- SnSi3C4 in R3m: PET-OMAD-S (machine-learned potential) Voigt–Reuss–Hill shear modulus 135.8 GPa, isotropic Young's modulus in the Voigt–Reuss–Hill (VRH) scheme 327.5 GPa, elastic stiffness coefficient c11 383.6 GPa, elastic stiffness coefficient c12 90.99 GPa, elastic stiffness coefficient c13 66.76 GPa, elastic stiffness coefficient c33 454.4 GPa
- ordered Cs0.5Rb1.5Se3 in Cm, #8: MACE-MPA-0 (machine-learned potential) (remark: doubtful: it relaxed to a cell whose proportions differ from the given one's by over 8%) Voigt–Reuss–Hill shear modulus 6.42 GPa, isotropic Young's modulus in the Voigt–Reuss–Hill (VRH) scheme 16.49 GPa, ω_max(Γ) of the simulation cell 232.8 cm^-1, energy of mixing ΔE_mix (reference states: Rb2Se3 and Cs2Se3, both in space group Cmc21) 0.748 meV atom⁻¹, Poisson's ratio from the Hill-averaged bulk and shear moduli 0.285, vL (polycrystal) 2.360 km s⁻¹
- YScGaAlN4 in P2/m, #10: PET-OMAD-S (machine-learned potential) Voigt–Reuss–Hill shear modulus 122.9 GPa, isotropic Young's modulus in the Voigt–Reuss–Hill (VRH) scheme 299.1 GPa, ω_max(Γ) of the simulation cell 677.7 cm^-1
- ordered CuIn0.5Al0.5O2 in C2/m, #12: PBEsol Voigt–Reuss–Hill shear modulus 52.01 GPa, isotropic Young's modulus in the Voigt–Reuss–Hill (VRH) scheme 140.8 GPa, Poisson's ratio from the Hill-averaged bulk and shear moduli 0.354, vL (polycrystal) 6.252 km s⁻¹, transverse acoustic velocity vT in polycrystalline form 2.972 km s⁻¹